| compound | space group | case | method | result |
|---|---|---|---|---|
| Np5NaS8 | I-4, no. 82 | - | r²SCAN | closest Np–S contact distance 2.83 Å; closest Na–S contact distance 2.90 Å |
| Zn4RhZr5 | P4/mmm, no. 123 | - | r²SCAN | abs. cross section per particle volume (small sphere in water, 400–700 nm) 15 μm²/μm³; abs. cross section per particle volume (small sphere in water, 700–1350 nm) 4.6 μm²/μm³ |
| Be2La2SiO7 | P-42_1m, no. 113 | - | r²SCAN | energy above the convex hull 0.0 meV atom⁻¹; cohesive energy per atom 6.73 eV/atom; ρ_calc 5.11 g/cm³ |
| CoAgSe2 | P2_1/m, no. 11 | - | r²SCAN | real part of the relative permittivity at 633 nm 12; ε2 at 633 nm 15 |
| Ir3TiY2Si4 | P-4m2, no. 115 | 193Ir Mössbauer resonance | r²SCAN | site-averaged isomer shift δIS (rel. to Ir metal) 1.04 mm/s |
| Y2Ru2Sn | Immm | - | r²SCAN | Y 4d orbital occupancy per atom 2.0; normalized first moment of the occupied Y 4d projected density of states about EF -2.08 eV; Ru 4d orbital occupancy per atom 7.5; normalized first moment of the occupied Ru 4d projected density of states about EF -2.12 eV; Sn 5s orbital occupancy per atom 1.3; normalized first moment of the occupied Sn 5s projected density of states about EF -8.11 eV |
| Ca6SiBi2 | P-62m, no. 189 | - | r2SCAN+rVV10 | Si 3p orbital occupancy per atom 4.3; normalized first moment of the occupied Si 3p projected density of states about EF -1.92 eV; Bi 6s orbital occupancy per atom 1.8; normalized first moment of the occupied Bi 6s projected density of states about EF -11.13 eV; Bi 6p orbital occupancy per atom 4.9; normalized first moment of the occupied Bi 6p projected density of states about EF -2.60 eV |
| CmCr2B6 | Immm | - | r²SCAN | plasma frequency ωp 3.78 eV; vF,rms 3.93 ×10⁵ m/s; λ × ρ0 14.5 ×10⁻¹⁶ Ω m²; lowest plasma frequency ωp 3.65 eV; ħω_p (max) 3.86 eV; resistivity–mean free path product along the best axis 13.2 ×10⁻¹⁶ Ω m² |